At the MACE-MPA-0 (machine-learned potential) level, KAgO [I4/mmm] shows a formation enthalpy of -0.9 eV/atom.